First-principles data

1. clean ruthenium (0001) surface, reaction Ru(tmm)(CO)3 → C7H5O3Ru* + H* (by C-H scission; Ru(tmm)(CO)3 = tricarbonyl(trimethylenemethane)ruthenium) at a full inhibitor layer of FC6H4NH2 (bound by FC6H4NH2 → C6H5NF* + ½ H2; 2.5 per nm²), supercell area of 1.57 nm²: optB88-vdW//r²SCAN+rVV10 (remark: not checked against measurements; the top may be a constrained point on the way into the layer) apparent activation energy relative to the separated reactants 0.77 eV, TS energy on the inhibited surface relative to that on the uninhibited surface, each at its best site 3.49 eV
2. a-HfO2 substrate with 6.7 OH per nm² after the Ru(DMBD)(CO)3 precursor has reacted to give surface-bound Ru(DMBD)(CO)2 and free CO, reaction Ru(dmbd)(CO)2* + H2 → Ru(dmbd)(CO)(H2)* + CO, in-plane cell area 1.19 nm², pressure of the gas 10 Pa: transition-state theory on rev-vdW-DF2//r²SCAN+rVV10 (remark: not checked against measurements; one patch of a glass that a learned potential made; the ligand could probably leave far faster unaided; the precursor's own reaction is doubtful; with estimated vibrations) log10 of the net rate per site in s⁻¹ at 150 °C, ignoring competing reactions -16.9, log10 of the net rate per site in s⁻¹ at 250 °C, ignoring competing reactions -12.8, log10 of the net rate per site in s⁻¹ at 350 °C, ignoring competing reactions -10.0, log10 of the net rate per site in s⁻¹ at 450 °C, ignoring competing reactions -8.0
3. amorphous Si3N4 with 4.3 NH2 and 4.3 NH per 100 Å² of surface, reaction N-H* + Ru(EtCp)2 → N-Ru(EtCp)* + EtCpH (Ru(EtCp)2 = bis(ethylcyclopentadienyl)ruthenium) at a full inhibitor layer of (3-aminopropyl)triethoxysilane (bound by APTES → SiC9H22NO3* + H*; 1.7 per nm²), supercell area of 1.16 nm²: r²SCAN+rVV10 (remark: an unconfirmed saddle; one patch of a glass that a learned potential made; the reference layer relaxed to a lower form; the slab has a lower form) r‡(H–C) for the reacting atoms 1.31 Å, r‡(Ru–N) for the reacting atoms 2.15 Å, r‡(N–H) for the reacting atoms 1.39 Å, smallest of 5 reacting Ru–C interatomic distances at the saddle point 2.22 Å, longest of 5 reacting Ru–C distances in the TS geometry 3.30 Å
4. bare W(110), reaction Hf(NMe2)4 → C8H23HfN4* + H* (by C-H scission; Hf(NMe2)4 = tetrakis(dimethylamido)hafnium) at a full inhibitor layer of (dimethylamino)dimethyl(octyl)silane (bound by SiMe2(nOct)(NMe2) → SiC11H26N* + CH3*; 1.3 per nm²), less one molecule per cell,, 1.48 nm² cell: rev-vdW-DF2//r²SCAN+rVV10 (remark: not checked against measurements) apparent activation energy relative to the separated reactants -0.44 eV, activation energy Ea referenced to the adsorbed state 0.56 eV, TS energy on the inhibited surface relative to that on the uninhibited surface, each at its best site 2.60 eV, energy change of reaction from isolated reactants to adsorbed products -2.45 eV